formula	symmetry	theory	result
lithium guanidinate	P2$_{1}$/c	r2SCAN+rVV10	average phonon frequency of the Li atoms 417 cm-1; average phonon frequency of the C atoms 962 cm-1; average phonon frequency of the N atoms 616 cm-1; average phonon frequency of the H atoms 1735 cm-1
InNbO$_{3}$	R$\bar{3}$	r2SCAN+rVV10	frequency of the highest phonon mode 768 cm-1; zone-center wavenumber ν$_{LO}$ of the highest longitudinal mode 768 cm-1; mean phonon frequency 314 cm-1; first-moment Debye temperature 602 K; width of the widest forbidden frequency range between phonon bands 13 cm-1; energy of zero-point lattice vibrations 58.3 meV atom⁻¹
SrSi(BO$_{3}$)$_{2}$	R$\bar{3}$	r2SCAN	vibrational Helmholtz energy A$_{vib}$ at 50 K 107 meV atom⁻¹; vibrational Helmholtz energy A$_{vib}$ at 100 K 107 meV atom⁻¹; vibrational Helmholtz energy A$_{vib}$ at 200 K 101 meV atom⁻¹; vibrational Helmholtz energy A$_{vib}$ at 298 K 90 meV atom⁻¹; vibrational Helmholtz energy A$_{vib}$ at 600 K 29 meV atom⁻¹; vibrational Helmholtz energy A$_{vib}$ at 1000 K -101 meV atom⁻¹
CdSiN$_{2}$	I$\bar{4}$2d	r2SCAN	highest linear electro-optical (Pockels) coefficient 0.41 pm/V; maximum n³r 5.25 pm/V; maximum electro-optic figure of merit n³r/ε (ε along the field) 0.44 pm/V